Simulation summary

1. Zr₃HfC₂N₂ [No. 47]: PBEsol ΔEf -1.49 eV atom⁻¹
2. strontium zirconium oxide Sr₂ZrO₄ [No. 55]: PBEsol ΔEf -3.20 eV atom⁻¹
3. Y-Pd-Sn compound Y₂PdSn [No. 38]: MACE-MPA-0 (machine-learned potential) ΔEf -0.81 eV atom⁻¹
4. Sc-La compound ScLa₂ [No. 15]: PBEsol ΔEf 0.07 eV atom⁻¹
5. potassium gold carbide KAuC₂ [No. 123]: LDA ΔEf 0.37 eV atom⁻¹
6. strontium gold phosphide SrAu₄P₂ [No. 166]: PBEsol ΔEf -0.30 eV atom⁻¹
7. Zr4C3N [Cmmm]: LDA ΔEf -1.28 eV atom⁻¹
8. Mn-Re-Al compound MnReAl₁₀ [No. 44]: HSE06 ΔEf -0.04 eV atom⁻¹
9. Sn₂SeS [No. 141]: PBEsol ΔEf -0.45 eV atom⁻¹
10. RbRuO3 [R-3m]: PBEsol ΔEf -1.27 eV atom⁻¹
11. BeHgGeTe4 [I-4]: r2SCAN ΔEf -0.20 eV atom⁻¹
12. BS [Fmm2]: rVV10 ΔEf -0.48 eV atom⁻¹